Within DFT-r2SCAN, an O atom (neighbours Ga at 1.86 Å (which has 4 O), Ga at 1.87 Å (4 O), Ga at 1.92 Å (4 O); 2.36 Å from the defect) at an O vacancy (charge 0; the missing O was bonded to 3 Ga; nearest metals Ga at 1.6 Å, Ga at 1.8 Å, Ga at 2.1 Å, Ga at 3.1 Å and Ga at 3.3 Å) in amorphous Ga₂O₃ (remark: such values missed their lab check; a learned potential made the glass) is found to have a ¹⁷O quadrupole coupling C_Q (eQV_zz/h) of 6.51 MHz and a quadrupolar asymmetry parameter η_Q of 0.45.
Within LAK on r2SCAN geometries, an O atom (neighbours Ga at 1.84 Å (which has 4 O), Ga at 1.88 Å (3 O), Ga at 2.12 Å (5 O); 2.75 Å from the defect) at an O vacancy with one H 2.2 Å away (charge 0; as H on metal; the missing O was bonded to 3 Ga; the metals nearest to the vacant site are Ga at 1.6 Å, Ga at 1.7 Å, Ga at 2.4 Å, Ga at 3.7 Å and Ga at 3.7 Å) in amorphous InGaZnO_x (In/Ga/Zn molar ratio 1/4/1) (remark: a learned potential made the glass; this form is never the stable one in HSE06) is found to have a s-like net spin within the atom's PAW radius of 0.004 electrons and a n_p↑ − n_p↓ within the atomic PAW sphere of 0.052 electrons.
Within PBEsol + Landauer transport, N at the Σ3 (111)[11̄0] symmetric tilt grain boundary in bcc W (interstitial, 5.75 solute atoms per nm²) (remark: the same calculation in r2SCAN missed its lab check on pure metals' clean boundaries; the functionals differ widely on the added resistance; may not be converged) is found to have a solute-induced increase in specific grain boundary resistance of 0.13 fΩ m², a resistance–area product (RA) of 1.54 fΩ m², a ⟨R⟩, average electron reflection probability of 58.9 % and a Landauer–Büttiker conductance per unit area of 0.3822 ×10¹⁵ S/m².
α-Ga₂O₃:Cl (R-3c) with Cl_O on 4.17% of O sites, 2.6×10²¹ cm⁻³ (periodic array of neutral dopants, at the undoped r2SCAN lattice, no spin-orbit coupling) was studied in DFT-r2SCAN (remark: not checked against measurements), where its band velocity renormalization v/v_undoped at the Fermi surface (corrected for Brillouin-zone folding) equals 0.97, its spectral weight of the unfolded band at the Fermi surface equals 95 %, its Cl character of the band at the Fermi surface equals 2.1 % and its fraction of the band on the replaced host atom prior to doping, at the Fermi surface equals 2.1 %.
(112̄0) cleavage of SiO₂ (silica) [P3₁21] (α-quartz structure, a corrugated cut whose sides interlock by 1.05 Å, with O outermost on both sides) was studied in DFT-r2SCAN (remark: not checked against measurements), where its σ_max of the rigid traction–separation curve equals 55.0 GPa and its critical opening δ_c at peak cohesive stress equals 0.56 Å.
Within HSE06 on r2SCAN geometries, GaN (P63mc) with Pb on 2.78% of the Ga sites (1.2×10²¹ cm⁻³) (periodic array of neutral dopants, at the undoped r2SCAN lattice, no spin-orbit coupling) (remark: not checked against measurements) is found to have an E_V(doped) − E_V(undoped) with the host cores aligned of 0.010 eV, an unfolded spectral weight of the valence band maximum of 91 %, a Pb character at the top of the valence band of 1.1 % and an exchange splitting of the valence band maximum (minority minus majority spin) of 0.065 eV.
SiH2I2 adsorbed on Si-terminated PtSi(011) (axes b < a < c) precovered with 6.3 I per nm² (1.58 nm² cell) was studied in rev-vdW-DF2 (remark: this method missed its lab check on clean surfaces; the surface itself rearranges), where its adsorption energy E_ads (negative = bound) equals -0.42 eV.
HCOOH(a) → HCO(a) + OH(a) on iodine-precovered molybdenum (110) at 5.3 I nm⁻² (1.12 nm² cell) was studied in harmonic transition-state theory on rev-vdW-DF2 (remark: this method missed its lab check on clean surfaces' barriers; the layer rearranges into a higher form than its reference, and a lower one may exist; any barrier to entering the layer is left out), where its log10(s_r) at 300 °C, with s_r the reactive sticking coefficient without blocking by the layer equals -0.2.